LAK on r2SCAN geometries run on underdense amorphous InGaZnO4 of density 4.75 g/cm³, In atom (bonded to 6 O; 3.87 Å from the defect) at interstitial H (charge -1; as H on metal; nearest metals Ga at 1.7 Å, Zn at 1.7 Å, Zn at 3.4 Å, In at 3.6 Å and Zn at 3.6 Å) (remark: such values missed their lab check, which had only other elements; a learned potential made the glass; usually not the lowest form at this charge) finished: ¹¹⁵In nuclear quadrupole coupling constant (C_Q) = -194 MHz